First-principles data

[r2SCAN] amorphous InGaZnO4 with a low mass density of 4.75 g cm⁻³, In atom (bonded to 5 O; to 6 O without the defect; 2.53 Å from the defect) at an O vacancy (charge 0; the missing O was bonded to 3 In and 1 Ga; nearest metals In at 1.6 Å, In at 2.2 Å, In at 2.5 Å, Ga at 2.6 Å and Zn at 3.4 Å) (remark: such values missed their lab check, which had only other elements; a learned potential made the glass): quadrupole coupling C_Q of ¹¹⁵In = 161 MHz, field-gradient asymmetry η = 0.60
[LAK on r2SCAN geometries] amorphous In-Ga-Zn oxide (In:Ga:Zn = 4:1:1), In atom (bonded to 5 O; 3.71 Å from the defect) at interstitial H (charge -1; as a hydroxyl; nearest metals Zn at 2.2 Å, In at 2.4 Å, In at 2.6 Å, Ga at 2.7 Å and Zn at 3.2 Å) (remark: such values missed their lab check, which had only other elements; a learned potential made the glass; the structure isn't a minimum in HSE06; metals trap two of the electrons, and in HSE06 such forms are almost never as stable as charge +1; includes a lasting rearrangement of the glass): quadrupole coupling C_Q of ¹¹⁵In = -66 MHz
[HSE06 on r2SCAN geometries] amorphous In2O3, In atom (bonded to 5 O; 3.83 Å from the defect) at interstitial H (charge -1; as H on metal; nearest metals In at 1.8 Å, In at 2.0 Å, In at 2.5 Å, In at 3.3 Å and In at 3.7 Å) (remark: such values missed their lab check, which had only other elements; a learned potential made the glass; usually not the lowest form at this charge): quadrupole coupling C_Q of ¹¹⁵In = 112 MHz
[HSE06 on r2SCAN geometries] amorphous In-Ga-Zn oxide (In:Ga:Zn = 4:2:3), In atom (bonded to 5 O; 3.35 Å from the defect) at an O vacancy (charge +2; the missing O was bonded to 1 In, 1 Ga and 1 Zn; nearest metals Zn at 2.2 Å, In at 2.2 Å, Ga at 2.3 Å, Zn at 3.3 Å and In at 3.4 Å) (remark: such values missed their lab check, which had only other elements; a learned potential made the glass): quadrupole coupling C_Q of ¹¹⁵In = 166 MHz